## clean W(110), reaction MoCp2H2 → MoC10H10* + H* + H* (in which further bonds part too; MoCp2H2 = bis(cyclopentadienyl)dihydridomolybdenum), surface cell area 1.13 nm²
r2SCAN+rVV10 results
remark: not checked against measurements; other bonds change too; the path is probably at a poor site
reaction energy (from the separated reactants to the adsorbed products): -4.50 eV

## HF-assisted Si-Ge hydrolysis step in aqueous etching of SiGe (modeled by the SiH2(GeH3)-GeH3 cluster), 1 M etchant, +3 explicit H2O, direct reaction, no adduct formed
ωB97M-V/SMD//B3LYP-D4 results
remark: this method missed its lab check; the change with temperature is unreliable; ωB97M-V's barriers for Ge and SiGe are far above those from measured etch rates
Gibbs energy barrier at 80 °C (largest rise from the reactants or any minimum reached first): 134.5 kJ/mol
log10 of the Eyring rate per bond in s⁻¹ (80 °C, 1 mol/L of etchant): -7.0

## CH3C(C)CH(a) → CH3CCH(a) + C(a), Al3Sc(111), Al/Sc termination
harmonic transition-state theory on RPBE//rev-vdW-DF2 results
log10 of the forward rate constant in s⁻¹ (200 °C): -4.8
log10 of the forward rate constant in s⁻¹ (300 °C): -1.8
log10 of the forward rate constant in s⁻¹ (400 °C): 0.3

## magnesium- and tin-codoped wurtzite GaN, with 4.17% and 4.17% of cation sites occupied, respectively, stress-free, Ga44Mg2Sn2N48 SQS supercell, one configuration
r2SCAN+rVV10 results
effective coordination number of Ga: 4.0
mean bond length of Ga: 1.946 Å
effective coordination number of Mg: 4.0
mean bond length of Mg: 2.041 Å
effective coordination number of Sn: 4.0
mean bond length of Sn: 2.047 Å

## Ti substituting for Al at the (211) twin boundary in θ-CuAl2, solute concentration per unit boundary area: 2.71 nm⁻²
PBEsol + Landauer transport results
remark: the same calculation in r2SCAN missed its lab check on pure metals' clean boundaries; may include another fault beside the boundary; the solute changed the boundary's structure; may not be converged
specific resistance added to the clean boundary's: 0.199 fΩ m²
specific resistance: 1.07 fΩ m²
mean electron reflection probability: 51.3 %
Landauer conductance per area: 0.4811 ×10¹⁵ S/m²

## interstitial H near SiO2-covered polar faces of Al0.25Ga0.75N, 4.8 Å into the Al0.25Ga0.75N from interface 2, the N face, (000-1), of Al0.25Ga0.75N against SiO2, bonded to 1 N at charge +1, bonded to 2 Al + 1 Ga at charge -1, Fermi level at the VBM of Al0.25Ga0.75N, against H2 molecules
HISS results
remark: one site in one model; not checked against measurements
formation energy (charge +1): -1.46 eV
formation energy (charge 0): 3.07 eV
formation energy (charge -1): 5.34 eV

## amorphous SiO2 with 4.1×10¹⁴ OH/cm², reaction Ru(tmm)(CO)3 → Ru(tmm)(CO)2* + CO (Ru(tmm)(CO)3 = tricarbonyl(trimethylenemethane)ruthenium) at a full inhibitor layer of acetic acid (bound by AcOH + OH* → C2H3O2* + H2O; 3.4 per nm²), less one molecule per cell,, cell footprint 1.45 nm², gas pressure set to 10 Pa
transition-state theory on r2SCAN+rVV10 results
remark: not checked against measurements; one patch of a glass that a learned potential made; the slab has a lower form; with estimated vibrations
log10 of the net rate per site in s⁻¹, ignoring competing reactions (150 °C): -17.0
log10 of the net rate per site in s⁻¹, ignoring competing reactions (250 °C): -14.1
log10 of the net rate per site in s⁻¹, ignoring competing reactions (350 °C): -12.1

## the gas-phase reaction Ga(iPr)Cl2 → GaHCl2 + propene
ωB97M-V//PBE0-D3(BJ) results
remark: not checked against measurements
reaction enthalpy at 298 K: 108.8 kJ/mol
Gibbs energy of reaction at 298 K and 1 bar: 61 kJ/mol
Gibbs energy of reaction at 500 K and 1 bar: 27 kJ/mol
Gibbs energy of reaction at 700 K and 1 bar: -7 kJ/mol